Simulation summary

GeSi3C4 (Cm) by PET-MAD-S 1.6 (machine-learned potential) => volume 11.2 Å³ per atom
SnSrTi$_2$O$_6$ (P4mm) by MACE-MPA-0+D3(BJ) (machine-learned potential) (remark: doubtful: it relaxed to a cell whose proportions differ from the given one's by over 8%) => lowest optical phonon at the zone centre (negative if imaginary) -93.96 cm⁻¹
GeScSbTe$_4$ (I$\bar{4}$m2), uniaxial [001] strain of +1.5%, laterally clamped by DFT-LDA => energy relative to the unstrained cell 2.293 meV/atom, uniaxial stress, positive in tension 1.583 GPa
hexagonal Na3Sb (P63/mmc), +1.5% biaxial strain in the (0001) plane by GGA-PBEsol => hole mass (harmonic mean over directions) 0.172 m_e, energy relative to the unstrained cell 1.316 meV/atom, mean in-plane stress, positive in tension 0.823 GPa
Ca$_4$GaSb (R$\bar{3}$m) by PET-MAD-S 1.6 (machine-learned potential) => volume 33.7 Å³ per atom
AgGa$_4$ (P$\bar{6}$m2), keeping the AgAl$_4$ lattice by GGA-PBEsol => mean distance to the nearest neighbour 2.804 Å, mean distance from the Ga site to its 12 nearest neighbours 2.853 Å
Re5As4 (I4/m) by GGA-PBE => density of states within about 0.2 eV of the Fermi level 0.673 states/eV per atom
Pb$_2$ZrTiO$_6$ (P4mm) by HSEsol => calculated band gap 3.41 eV
Ag2NiSn (Pmn21), -1.6% biaxial strain in the (010) plane by PET-OMat-S (machine-learned potential) => volume 16.9 Å³ per atom
TiMoSe$_4$ (P$\bar{6}$m2) by GGA-PBE (remark: doubtful: it includes the strain energy of another functional's geometry) => formation energy -0.80 eV per atom
Hf$_2$GeSiO$_8$ (I$\bar{4}$) by GGA-PBEsol => calculated band gap 4.57 eV
Ir$_6$Pt (R$\bar{3}$m), uniaxial strain ε = +0.5% along [0001] by PET-OMat-S (machine-learned potential) => energy relative to the unstrained cell 0.536 meV/atom, uniaxial stress, positive in tension 2.390 GPa
LaY$_5$O$_9$ (Cm), under biaxial strain of +0.8% in the (001) plane by GGA-PBE => energy relative to the unstrained cell 1.337 meV/atom, mean in-plane stress, positive in tension 1.968 GPa
YSc2N3 (C2/m), -0.5% biaxial strain in the (100) plane by GGA-PBE => volume 12.5 Å³ per atom
Li$_4$PbSe$_2$I$_2$ (P4/mmm) by GGA-PBE => lowest optical phonon at the zone centre (negative if imaginary) 14.16 cm⁻¹
NiO (P42/mmc) by GGA-PBE => density 6.168 g/cm³, mean distance to the nearest neighbour 1.891 Å, lattice constant a 2.832 Å, lattice constant c 5.015 Å, mean distance from the Ni site to its 4 nearest neighbours 1.891 Å [lab value: NiO (Fm-3m): density = 6.67 g/cm³ (slightly nickel-deficient)]